1. tetragonal HfSiO4 (I4_1/amd), H interstitial defect paired with a H interstitial defect, charge -1, spin 1/2, about C2 symmetry, nucleus: Si with 4 O at 1.63 to 1.64 Å, 2.22 Å from the atom with the most spin, mean of 2 alike: hybrid DFT (HSE06) (remark: this charge is never the stable one; the isotropic part lacks core polarization) ²⁹Si principal hyperfine coupling constant (smallest in magnitude) 6.18 MHz, ²⁹Si hyperfine parameter A2 (principal values ordered by magnitude) 8.88 MHz, ²⁹Si HF tensor principal value Aii (largest in magnitude) 9.05 MHz
2. zincblende SiGe, B atom occupying a Si lattice site paired with a vacancy on the Si sublattice, an ordered alloy, charge -1, spin 1, about Cs symmetry, nucleus: Si with 4 Ge at 2.40 to 2.42 Å, 2.42 Å from the atom with the most spin, mean of 2 alike: hybrid DFT (HSE06) (remark: the isotropic part lacks core polarization) ²⁹Si principal hyperfine coupling constant (smallest in magnitude) -10.2 MHz, ²⁹Si hyperfine parameter A2 (principal values ordered by magnitude) -11.2 MHz, ²⁹Si HF tensor principal value Aii (largest in magnitude) -19.7 MHz
3. α-quartz SiO2 (P3221), interstitial O next to interstitial O, charge -1, spin 1/2, about C1 symmetry, nucleus: Si with 5 O at 1.63 to 2.03 Å, 2.03 Å from the atom with the most spin: hybrid DFT (HSE06) (remark: the isotropic part lacks core polarization) ²⁹Si principal hyperfine coupling constant (smallest in magnitude) 2.92 MHz, ²⁹Si hyperfine parameter A2 (principal values ordered by magnitude) 5.47 MHz, ²⁹Si HF tensor principal value Aii (largest in magnitude) 5.63 MHz
4. beta-Si3N4, Al atom occupying a Si lattice site paired with a C atom occupying a Si lattice site, charge 0, spin 1/2, about C1 symmetry, nucleus: Si with 4 N at 1.71 to 1.75 Å, 3.32 Å from the atom with the most spin: hybrid DFT (HSE06) (remark: the isotropic part lacks core polarization) ²⁹Si principal hyperfine coupling constant (smallest in magnitude) 4.70 MHz, ²⁹Si hyperfine parameter A2 (principal values ordered by magnitude) 6.50 MHz, ²⁹Si HF tensor principal value Aii (largest in magnitude) 6.71 MHz
5. Si, Mo substitutional, charge -1, spin 1/2, about D2d symmetry, nucleus: Si with 4 Si at 2.36 Å, 6.67 Å from the atom with the most spin, mean of 8 alike: hybrid DFT (HSE06) (remark: the isotropic part lacks core polarization) ²⁹Si principal hyperfine coupling constant (smallest in magnitude) 1.47 MHz, ²⁹Si hyperfine parameter A2 (principal values ordered by magnitude) 1.54 MHz, ²⁹Si HF tensor principal value Aii (largest in magnitude) 1.62 MHz
6. 4H-SiC, Cl atom occupying a C lattice site, 4H polytype, charge 0, spin 1/2, on the hexagonal site of C, about Cs symmetry, nucleus: Si with 4 C at 1.88 to 1.91 Å and 1 Si at 2.64 Å, 2.64 Å from the atom with the most spin, mean of 2 alike: hybrid DFT (HSE06) (remark: the isotropic part lacks core polarization) ²⁹Si principal hyperfine coupling constant (smallest in magnitude) -20.3 MHz, ²⁹Si hyperfine parameter A2 (principal values ordered by magnitude) -20.4 MHz, ²⁹Si HF tensor principal value Aii (largest in magnitude) -23.9 MHz
7. sinoite (Si2N2O), C atom occupying a N lattice site paired with a vacancy on the O sublattice, charge +2, spin 1/2, about C1 symmetry, nucleus: Si with 1 O at 1.62 Å, 2 N at 1.71 to 1.75 Å and 1 C at 1.80 Å, 1.8 Å from the atom with the most spin: hybrid DFT (HSE06) (remark: the isotropic part lacks core polarization) ²⁹Si principal hyperfine coupling constant (smallest in magnitude) 36.1 MHz, ²⁹Si hyperfine parameter A2 (principal values ordered by magnitude) 38.8 MHz, ²⁹Si HF tensor principal value Aii (largest in magnitude) 40.7 MHz
8. rutile SnO2, Si atom occupying a Sn lattice site, charge +1, spin 1/2, about C2v symmetry, nucleus: Si with 5 O at 1.74 to 1.82 Å, part of the defect, 2.13 Å from the atom with the most spin: hybrid DFT (HSE06) (remark: the isotropic part lacks core polarization) ²⁹Si principal hyperfine coupling constant (smallest in magnitude) 8.82 MHz, ²⁹Si hyperfine parameter A2 (principal values ordered by magnitude) 9.93 MHz, ²⁹Si HF tensor principal value Aii (largest in magnitude) 9.96 MHz